* the gas-phase dissociative electron attachment e⁻ + MeNH2 → CH2NH2⁻ + H, parent molecule: methylamine: B2GP-PLYP-D3(BJ)//ωB97X-D3(BJ) (remark: not checked against measurements) 0 K thermochemical limit for the reaction 4.46 eV
* fragmentation of surface-bound Mo(NH)F<sub>5</sub> into surface-bound MoF<sub>5</sub> and NH on the (001) face of beta-Mo<sub>2</sub>N terminated by molybdenum and nitrogen: r2SCAN+rVV10//rev-vdW-DF2 (remark: this method puts whole depositions too far uphill; may include the slab's own magnetism) Δ<sub>r</sub>E for separately adsorbed species -2.11 eV
* non-crystalline Na<sub>2</sub>Si<sub>2</sub>O<sub>5</sub>, reaction Na-O + H2O → Na-OH + H-O of one molecule with one Na-O bond, at one 2.2 Å bond picked as typical, with the attacked Na bonded to 6 O, and the leaving O to 1 Si and 3 Na at angles of 93°, 103° and 124° to the bond: transition-state theory on r2SCAN+rVV10 (remark: not checked against measurements; a learned potential made the glass; other bonds change too; includes the molecule's move from another atom, where it may react more easily; the attacked bond doesn't fully break; no tunnelling or back reaction) log10(A/s⁻¹) at 25 °C (ZPE term included in A) 12.8, log10(A/s⁻¹) at 400 °C (ZPE term included in A) 12.8, log10(A/s⁻¹) at 900 °C (ZPE term included in A) 12.9
* O vacancy near the interfaces of Hf<sub>0.5</sub>Zr<sub>0.5</sub>O<sub>2</sub> over SiO<sub>2</sub> on Si(001), 2.3 Å into the amorphous SiO2 from interface 3, the second interface of SiO2 with Hf0.5Zr0.5O2, at a site bonded to 2 Si: HSE (remark: one site in one model; includes a wider rearrangement of the stack; not converged with the cell's size; this method missed its lab check) +2/0 CTL with respect to the VBM of Si 0.00 eV, thermodynamic transition level (+2/0), energy below the conduction band minimum of Si 1.13 eV, defect level (+2/0) above E<sub>V</sub> of a-Hf<sub>0.5</sub>Zr<sub>0.5</sub>O<sub>2</sub> 3.29 eV, depth of the (+2/0) defect level below the conduction band edge of amorphous Hf<sub>0.5</sub>Zr<sub>0.5</sub>O<sub>2</sub> 2.02 eV, defect level (+2/0) above E<sub>V</sub> of a-SiO<sub>2</sub> 3.83 eV, depth of the (+2/0) defect level below the conduction band edge of amorphous SiO<sub>2</sub> 3.65 eV
* gaseous AlBrI, name: bromoiodoaluminium: PBE0-D3(BJ)//ωB97X-D3(BJ) (remark: not checked against measurements) vertical IE 8.27 eV, vertical electron affinity 1.86 eV, adiabatic electron affinity 2.46 eV, negative-ion vertical detachment energy 2.89 eV
* gas-phase reaction BBr3 + NH3 → BBr2(NH2) + HBr: CCSD(T)//PBE0-D3(BJ) (remark: not checked against measurements; the barrier from the reactants' complex may be much higher) ΔH‡ (298 K), one step, relative to separated reactants 5.8 kJ/mol
* unpassivated, adsorbate-free Si(001) surface, 2×1, reaction Si3H8(g) → Si3H7* + H* (dissociative adsorption) at neighbouring atoms of two dimers in one row (bare Si and bare Si), 2.36 nm² cell: transition-state theory on HSE06-D3(BJ)//r2SCAN+rVV10 (remark: r2SCAN+rVV10 missed its lab check on barriers) log10(rate/s⁻¹) per free site from the gas at 1 Torr, 600 °C 4.3, log10(rate/s⁻¹) per free site from the gas at 1 Torr, 800 °C 3.6, log10(rate/s⁻¹) per free site from the gas at 1 Torr, 1000 °C 3.2, log10 k (s⁻¹) for barrier crossing from the adsorbed state, 400 °C 9.9, log10 k (s⁻¹) for barrier crossing from the adsorbed state, 600 °C 10.4, log10 k (s⁻¹) for barrier crossing from the adsorbed state, 800 °C 10.7
* TiN(111) with θ(O) = 1 at the next N sites and θ(H) = 1/3 on top of the O, reaction O-H* + HfCl4 → O-HfCl3* + HCl at a full inhibitor layer of trimethoxy(propyl)silane (bound by Si(nPr)(OMe)3 + H* → SiC5H13O2* + CH4O; 1.8 per nm²), 1.62 nm² cell: rev-vdW-DF2//r2SCAN+rVV10 (remark: not checked against measurements; other bonds change too; the separated products may be too high) overall reaction energy, separated reactants to separated products -0.42 eV
* gallium nitride, arsenic substituting for gallium (AsGa), net spin 0 μB at charge +2 and 1 μB at charge +1: DD-r2SCAN + one-dimensional multiphonon theory with HSE06 coupling (remark: one charge is never the lowest (negative U); other routes probably dominate; such values missed their lab check badly, and real capture can be far faster) direct multiphonon hole capture cross-section at 300 K, charge state +1 1.3e-24 cm²
* pair of neutral Kr and Te atoms in vacuum, lowest electronic state found, spin-unrestricted: scalar-relativistic r2SCAN difference between the numbers of majority- and minority-spin electrons at 1.3 Å 0.00, difference between the numbers of majority- and minority-spin electrons at 1.4 Å 0.00, difference between the numbers of majority- and minority-spin electrons at 1.5 Å 0.00, difference between the numbers of majority- and minority-spin electrons at 1.6 Å 0.00, difference between the numbers of majority- and minority-spin electrons at 1.8 Å 0.00, difference between the numbers of majority- and minority-spin electrons at 2 Å 0.00
* amorphous mixed oxide of indium, gallium and zinc in the atomic proportions 1:3:6, H atom (neighbours Zn at 1.59 Å (which has 3 O), Zn at 1.73 Å (4 O), Ga at 2.13 Å (3 O); nearest O at 2.43 and 2.59 Å) at an O vacancy holding one H (charge 0; as H on metal; the missing O was bonded to 1 Ga and 2 Zn; nearest metals Ga at 1.7 Å, Zn at 1.8 Å, Zn at 2.2 Å, Zn at 2.6 Å and Ga at 3.2 Å): r²SCAN (remark: a learned potential made the glass; this form is never the stable one in HSE06) integrated s spin density within the atom's PAW sphere 0.054 electrons
* the reaction MoCl4* + BH2* → MoCl3* + BH2Cl* on Mo(111): r2SCAN+rVV10//rev-vdW-DF2 (remark: this method puts whole depositions too far uphill) Δ<sub>r</sub>E for separately adsorbed species -0.96 eV
* amorphous InGaZnO<sub>4</sub> surface with OH at an areal density of 6.9 nm⁻², Cl atom (bonded to Ti; accepting an H bond from O; one of 3 alike) of intact adsorbed TiCl4, coverage 0.86 per nm²: r2SCAN on r2SCAN+rVV10 geometries (remark: one small patch, and a learned potential made the glass; the surface is metastable, as it has a lower form; a bond of the surface opens) ground-state Bader charge of Cl -0.60 e, final-state Bader charge of Cl, including the core-hole charge 0.08 e, extra electrons in the adsorbate's Bader volumes with the core hole relative to the ground state (overestimate of charge transfer) 0.22, max–min spread in initial-state Cl 2p3/2 chemical shifts among like atoms 0.06 eV
* the gas-phase reaction Rh(acnac)3 → Rh(acnac)2 + acnac, acnac: 4-methylamino-3-penten-2-onato: PBE0-D3(BJ) length of the Rh-N bond to the dissociating ligand before dissociation 2.041 angstrom, length of the Rh-O bond to the dissociating ligand before dissociation 2.011 angstrom, total Mayer-Wiberg bond order to the leaving ligand 0.84, Σq_Bader over the atoms of the leaving ligand, reactant state -0.46 e, vertical bond dissociation energy, electronic energy only 453 kJ/mol
* amorphous mixed oxide of indium, gallium and zinc in the atomic proportions 1:1:4, Zn atom (bonded to 4 O; 3.60 Å from the defect) at an O vacancy (charge 0; the missing O was bonded to 2 Ga and 1 Zn; nearest metals Ga at 1.4 Å, Ga at 1.6 Å, Zn at 1.7 Å, Ga at 3.1 Å and Ga at 3.5 Å): LAK on r2SCAN geometries (remark: such values missed their lab check; a learned potential made the glass) C_Q (e²qQ/h) of ⁶⁷Zn -13.8 MHz
* gas-phase H⁺ formation via e⁻ + PH → P + H⁺ + 2e⁻: B2GP-PLYP-D3(BJ)//ωB97X-D3(BJ) (remark: not checked against measurements) 0 K thermochemical limit for the reaction 16.56 eV
* acetylacetone (enol) adsorbed on hydroxylated β-Ga2O3(010), with 5.8 terminal OH and 5.8 bridging OH per nm², coverage 0.73 per nm², intact: ωB97M-V//r2SCAN+rVV10 (remark: not checked against measurements; at best metastable, as a reacted form is lower in r2SCAN+rVV10) adsorption energy, defined as E(adsorbate/surface) − E(surface) − E(free adsorbate) -1.22 eV
* β-Si<sub>3</sub>N<sub>4</sub>(0001) functionalized with NH<sub>2</sub> at 6.0/nm² and NH at 6.0/nm², band of the Si-C stretch of CH3 bonded to Si (mixed with the skeletal bend at Si bonded to C and three N; rock of CH3 bonded to Si; the lower in wavenumber of 2 such; one mode per cell) at the reacting site after the step N-H* + SiMe2(NMe2)2 → N-SiMe(NMe2)2* + CH4, 1.5 nm² cell: GGA-PBEsol (remark: not checked against measurements; the product may have lower forms; rough, from few k-points) IR intensity per cell summed over both in-plane directions 63 km/mol
* Y/Al co-doped CaTiO<sub>3</sub> perovskite (4 Y replacing Ca and 4 Al replacing Ti per 8 f.u.), one quasi-random cell, stress-free, space group P1: r2SCAN+rVV10 (remark: not checked against measurements) fractional contribution of oxygen to the valence band edge 0.93, Ti contribution to the conduction band minimum 0.88, O contribution to the conduction band minimum 0.10
* F transfer from adsorbed SiF<sub>3</sub>N(CH<sub>3</sub>)<sub>2</sub> to the Mo/Si-terminated tetragonal MoSi<sub>2</sub>(110) surface to give SiF<sub>2</sub>N(CH<sub>3</sub>)<sub>2</sub>* and F*: r2SCAN+rVV10//rev-vdW-DF2 (remark: not checked against measurements) Δ<sub>r</sub>E for separately adsorbed species -0.35 eV
* Cl atom loss from gaseous RuCl2(CO)4 to form RuCl(CO)4: r2SCAN-D4//ωB97X-D3(BJ) (remark: not checked against measurements) dissociation energy at 0 K 3.06 eV
* hydroxylated monoclinic ZrO<sub>2</sub>(-111) with 4.5 bridging OH nm⁻², reaction O-H* + HfCl4 → O-HfCl3* + HCl at a full inhibitor layer of acetylacetone (enol) (bound by Hacac + OH* → C5H7O2* + H2O; 3.0 per nm²), less one molecule per cell,, 1.33 nm² cell: rev-vdW-DF2//r2SCAN+rVV10 (remark: not checked against measurements; the reference layer relaxed to a lower form) overall reaction energy, separated reactants to separated products -0.88 eV
* sigma-3 asymmetric tilt grain boundary (331)/(5 5 11) with tilt axis [1-10] in fcc Al: r²SCAN (remark: this method missed its lab check) grain boundary energy per unit area 0.278 J m⁻², excess volume per area, ΔV/A 0.20 angstrom
* an α-In2Se3-type monolayer of Ga2S3, at -4% biaxial strain, relaxed from a polar start, fourfold metal below and sixfold above: HSE06 on r2SCAN+rVV10 geometries (remark: not checked against measurements) calculated bandgap energy 2.53 eV